Computed values

Task: estimate the r2SCAN+rVV10 result for C6H10N3O11P2Tb [C2/c].
Answer: rigidity modulus 16.4 GPa, Young modulus 42.5 GPa, Poisson ratio (ν) 0.29, mass density 2.55 g/cc, bulk modulus 32.7 GPa and universal anisotropy index (5G_V/G_R + K_V/K_R − 6) 3.7